Calculated properties

r2SCAN+rVV10 run on ZrO₂ in the tetragonal P42/nmc structure with La replacing 6.25% of the cations and H replacing 3.12% of the anions, stress-free, one quasi-random Zr30La2O62H2 cell (remark: not checked against measurements) finished: K_VRH = 185 GPa, Hill average of the shear modulus, μH = 66 GPa
HSE06//r2SCAN+rVV10 run on hydroxylated (0001) surface of α-quartz SiO₂, initially with 9.7 geminal silanol groups nm⁻², after adsorbing 0.7 HF nm⁻², reaction HF(g) → HF(surface, split or whole), 1.44 nm² cell (remark: not checked against measurements) finished: average reaction energy from zero to this coverage = -0.60 eV
optB88-vdW//rev-vdW-DF2 run on dissociation of adsorbed SiH₃Cl into adsorbed SiH₃ and Cl on O-covered, Si-terminated tetragonal MoSi₂(112) (12.1 O nm⁻²), 1.24 nm² cell (remark: not checked against measurements; the surface itself rearranges; the layer has a lower arrangement that the search missed; may include a further rebuilding of the surface) finished: reaction energy at infinite separation of the adsorbed species = 0.13 eV
transition-state theory on r2SCAN+rVV10 run on bare Cu(111), tetrakis(dimethylamido)hafnium adsorbed on a full inhibitor layer of ethanol (bound by EtOH → C2H5O* + ½ H2; 4.7 per nm²), 1.48 nm² cell (remark: not checked against measurements; with estimated vibrations) finished: log10 of the molecular desorption rate constant in s⁻¹ at 150 °C = 12.7
r2SCAN meta-GGA run on cubic W (space group Im-3m), P at a vacancy trap site, vacancies in equilibrium, under 1 bar each of PH3 and H2, if no compound forms (remark: not checked against measurements) finished: base-10 logarithm of the solid solubility of phosphorus at 100 °C in atoms per matrix atom = -16.8, base-10 logarithm of the solid solubility of phosphorus at 400 °C in atoms per matrix atom = -8.5, base-10 logarithm of the solid solubility of phosphorus at 800 °C in atoms per matrix atom = -4.5
ωB97M-V//r2SCAN+rVV10 run on ZrO₂ (bulk) (space group P21/c), etch reaction ZrO2(s) + 4 Hacac(g) → Zr(acac)4(g) + 2 H2O(g) (remark: only r2SCAN+rVV10 has a lab check's verdict) finished: overall reaction energy per atom removed = -0.23 eV
r2SCAN+rVV10 run on β-Si₃N₄(0001) functionalized with NH₂ at 6.0/nm² and NH at 6.0/nm², band of the bend of CH bonded to two C and Hf (the 4th highest in wavenumber of 5 such; 5 modes per cell) at the reacting site after the step N-H* + Hf(MeCp)2Me(OMe) → N-Hf(MeCp)2(OMe)* + CH4, 1.5 nm² cell (remark: not checked against measurements; the product may have lower forms) finished: out-of-plane IR intensity per cell = 37 km/mol
HSE06 hybrid DFT run on monoclinic Al₇BN₈ (space group Cm), interstitial H, an ordered alloy (remark: a lower state may be missing; the host's gap may be too narrow) finished: (+/−) thermodynamic transition level above the valence band edge = 3.47 eV, (+/−) thermodynamic transition level below the conduction band edge = 1.59 eV
HSE06 (relaxed in HSE06) run on O vacancy occupied by two H in amorphous In-Ga oxide with In:Ga = 3:1, mean over sites (remark: a learned potential made the glass; not checked against measurements; the RPA puts such levels lower in energy) finished: (2+/0) thermodynamic transition level below the conduction band edge = -0.95 eV, CTL (+2/0) depth from the CBM, including any downhill hop at each charge = -0.83 eV
scalar-relativistic ωB97M-V run on pair of neutral He and Y atoms in vacuum, lowest electronic state found, relative to the separate atoms (remark: not checked against measurements) finished: pair potential V(r) at r = 3.5 Å = 0.035 eV
scalar-relativistic r2SCAN run on an isolated pair of neutral Zr and Pt atoms, lowest electronic state found, spin-unrestricted finished: difference between the numbers of majority- and minority-spin electrons at 1 Å = 2, difference between the numbers of majority- and minority-spin electrons at 1.1 Å = 2, difference between the numbers of majority- and minority-spin electrons at 1.2 Å = 2, difference between the numbers of majority- and minority-spin electrons at 1.3 Å = 2, difference between the numbers of majority- and minority-spin electrons at 1.4 Å = 2, difference between the numbers of majority- and minority-spin electrons at 1.5 Å = 2
r2SCAN+rVV10 run on one Pd atom on a free-standing 1H-WSe₂ sheet missing one complete WSe_6 trigonal prism, at its deepest site finished: distance of the atom from the monolayer mid-plane = 0.00 Å, QTAIM charge of Pd = -0.42 e, m_Hirshfeld(Pd) = 0.19 μ_B, total magnetic moment = 2 μ_B, nearest-neighbour Pd–W distance = 2.70 Å
r2SCAN with semicore states run on amorphous In-Ga-Zn oxide (In:Ga:Zn = 4:2:3), O atom (bonded to 2 In and 1 Ga at 1.84 to 2.13 Å), defect-free, quenched sample 2 (remark: such values missed their lab check; a learned potential made the glass) finished: electric quadrupole coupling constant C_Q of the O-17 nucleus = 4.76 MHz
r2SCAN meta-GGA run on a-InGaZnO (In:Ga:Zn = 1:1:2), O atom (bonded to 1 In, 1 Ga and 3 Zn; to 1 In, 1 Ga and 2 Zn without the defect; 2.91 Å from the defect) at an O vacancy (charge 0; the missing O was bonded to 1 In, 1 Ga and 2 Zn; nearest metals Ga at 1.7 Å, Zn at 1.7 Å, In at 1.8 Å, Zn at 2.3 Å and In at 3.4 Å) (remark: such values missed their lab check; a learned potential made the glass) finished: electric quadrupole coupling constant C_Q of the O-17 nucleus = -1.16 MHz, electric field gradient asymmetry parameter = 0.62
harmonic transition-state theory on rev-vdW-DF2 run on elementary step CHC* + * → C2* + H* on NiSi₂(111) with Si termination (remark: this method missed its lab check on barriers) finished: log10 k_fwd (s⁻¹) at 200 °C = 0.7, log10 k_fwd (s⁻¹) at 300 °C = 2.9, log10 k_fwd (s⁻¹) at 400 °C = 4.4, log10 of the reverse rate constant in s⁻¹ at 300 °C, per site at unit coverages = 6.4
r2SCAN with a full core hole run on a-InGaZnO (In:Ga:Zn = 1:2:1), O atom (neighbours Ga at 1.79 Å (which has 4 O), In at 2.10 Å (5 O), In at 2.20 Å (6 O)), defect-free, quenched sample 1, 1 eV broadening, energy scale calibrated to ZnO's measured peak (remark: such values missed their lab check; a learned potential made the glass) finished: rising-edge energy at 0.25 Mb in the O K-edge absorption spectrum = 531.31 eV, spectral centroid Ec of the oxygen K-edge absorption in the range 528 to 548 eV = 538.76 eV, O K-edge NEXAFS peak position (1st of 2) = 534.2 eV, photon energy of O K-edge absorption peak 2 of 2 = 540.1 eV
r2SCAN+rVV10 run on B monomer on monolayer MoS₂ (remark: not checked against measurements; the adatom is metastable, as it's lower once it enters or rearranges the surface) finished: adsorption energy referenced to the isolated gas-phase atom (negative if bound) = -2.795 eV
harmonic transition-state theory on r2SCAN+rVV10//rev-vdW-DF2 run on reaction Ir(MeCp)(chd)* + O* → Ir(cyclo[C(CH2)CHCHCHCH])(chd)* + OH* on Ir(211), chd: 1,3-cyclohexadiene (remark: the same calculation in rev-vdW-DF2 missed its lab check on barriers; a pose with a barely broken bond is lower) finished: log10 of the reverse rate constant in s⁻¹ at 300 °C, per site at unit coverages = -15.5
r2SCAN on r2SCAN+rVV10 geometries run on adsorbate-free Mo (110) facet, reacted MeOH (split into CH3O (on Mo) and H (on Mo)), coverage 0.89 per nm² (remark: other products may be lower) finished: electron work function (EWF) with adsorbate = 4.15 eV
harmonic transition-state theory on RPBE//rev-vdW-DF2 run on elementary step CH₃OH* + * → CH₃O* + H* on RuAl(100) with Al termination finished: log10 k_fwd (s⁻¹) at 200 °C = 9.8, log10 k_fwd (s⁻¹) at 300 °C = 10.3, log10 k_fwd (s⁻¹) at 400 °C = 10.7, log10 of the reverse rate constant in s⁻¹ at 300 °C, per site at unit coverages = 1.8, log₁₀ of the surface reaction probability per collision from the gas phase at 300 °C = -3.7
ωB97X-D3(BJ) run on gaseous Ta(SiCl2I)I4 finished: μ_tot = 0.37 D
r2SCAN+rVV10 on rescaled rev-vdW-DF2 geometries run on subsurface interstitial H under the Rh(100) surface, 1.7 H atoms/nm², most stable site 2.15 to 4.3 Å deep (remark: the same calculation in rev-vdW-DF2 missed its lab check on pure metals) finished: incorporation energy of H with μ_H = ½ E(H₂) (gas-phase molecule, negative if exothermic) = 0.24 eV, E − E(H on surface) = 0.88 eV
r2SCAN+rVV10 run on hydrogenated a-SiCN containing 39 atom % H (Si₃₆N₂₂C₂₈H₅₄ supercell), one N2 molecule, at one cell's bottleneck, centred 1.78 Å from the nearest atom of the undisturbed glass, closest contact N to H 2.41 Å, at the transition state (remark: the glass is a bond-switching model; the top is approximate, as no saddle converged) finished: net charge of the molecule from Bader analysis = -0.03 e, molecular bond distance d_mol = 1.112 Å, maximum atomic displacement of the glass = 1.12 Å, host strain energy = 0.19 eV
r2SCAN + T-matrix and Boltzmann transport run on AlN, Au on the Al site, charge +1, 3 unpaired electrons, no free-carrier scattering, 1e20 defects/cm³ (remark: this method missed its lab check on dopants that give free carriers; the defect's scattering is probably a little low; leaves out scattering by the defect's spin or reorientation) finished: κL (⊥ c, 300 K) = 112 W/(m·K), κL ∥ c at room temperature = 121 W/(m·K)
CCSD(T)//PBE0-D3(BJ) run on gas-phase reaction In(NHMe)3 → In(NHMe)2 + NHMe (remark: not checked against measurements) finished: BDE at 298 K = 263.5 kJ mol⁻¹
r2SCAN ΔSCF on HSE06 geometries run on nitrided SiO2 on Si(001), N atom (bonded to 3 Si at 1.72 to 1.80 Å; 3.5 Å from the defect's centre; 0.4 Å into the amorphous SiO2 from the interface) at a Si dangling bond (backed by three Si) (charge 0; spin moment 1 μB; 1.4 Å into the Si from the interface) in a stack (remark: atoms' shifts narrowly missed their lab check; one small model of the interface; the mean of any spin-split line) finished: B.E. of the N 1s photoelectron line w.r.t. Ev of Si, after calibration to one measured line = 397.64 eV
LAK on r2SCAN geometries run on non-crystalline In-Zn oxide of metal composition In:Zn = 1:2, O atom (bonded to 4 In; 3.14 Å from the defect) at an O vacancy holding one H (charge +1; as H on metal; the missing O was bonded to 3 In and 1 Zn; nearest metals Zn at 2.1 Å, In at 2.1 Å, In at 2.6 Å, In at 3.1 Å and In at 3.2 Å) (remark: such values missed their lab check; a learned potential made the glass) finished: electric quadrupole coupling constant C_Q of the O-17 nucleus = 4.11 MHz
PBEsol (partly with r2SCAN force constants) + T-matrix and Boltzmann transport run on baddeleyite-type HfO₂, hafnium monovacancy (V_Hf), charge -4, no free-carrier scattering, 1e20 defects/cm³, 300 K, relaxation-time approximation (remark: the same calculation in r2SCAN missed its lab check on dopants that give free carriers; the defect's scattering is probably a little low; the change in the bonds probably reaches beyond the atoms calculated; the host's anharmonic force constants fit less well than usual; a lower structure may have been missed; this charge state may not be the stable one) finished: phonon frequency at 50% thermal conductivity accumulation = 2.0 THz, phonon MFP Λ at κ_cum/κL = 50% = 21 nm
rev-vdW-DF2 run on CCNH on the mixed nickel/silicon-terminated NiSi (111) surface finished: net charge of the adsorbed species by Bader analysis = -2.79 e, work-function difference between the surface with and without the adsorbate, one adsorbate per 1.16 nm² = -0.33 eV, wavenumber of the stiffest harmonic adsorbate mode = 3359 cm-1
harmonic transition-state theory on r2SCAN+rVV10//rev-vdW-DF2 run on CO₂* → CO* + O* step on the Si-terminated RhSi(011) slab (MnP prototype, axes b < a < c) (remark: the same calculation in rev-vdW-DF2 missed its lab check on barriers) finished: log10 k_fwd (s⁻¹) at 200 °C = 6.2, log10 k_fwd (s⁻¹) at 300 °C = 7.5, log10 k_fwd (s⁻¹) at 400 °C = 8.4, log10 of the reverse rate constant in s⁻¹ at 300 °C, per site at unit coverages = 11.1, log₁₀ of the surface reaction probability per collision from the gas phase at 300 °C = -1.0
r2SCAN meta-GGA run on tetragonal TiAl₃ (space group I4/mmm), interstitial F, under 1 bar of F2, if no compound forms (remark: not checked against measurements; beyond the dilute limit, so only a formal value) finished: base-10 logarithm of the solid solubility of fluorine at 100 °C in atoms per matrix atom = 15.2, base-10 logarithm of the solid solubility of fluorine at 400 °C in atoms per matrix atom = 6.7, base-10 logarithm of the solid solubility of fluorine at 800 °C in atoms per matrix atom = 2.8
HSE06 ΔSCF on r2SCAN geometries run on a-InGaZnO (In:Ga:Zn = 3:1:1), O atom (neighbours Ga at 1.90 Å (which has 4 O), In at 2.22 Å (6 O), In at 2.32 Å (6 O)), defect-free, quenched sample 4 (remark: not checked against measurements; a learned potential made the glass) finished: oxygen 1s core-level binding energy minus its mean value in the film without defects = -0.48 eV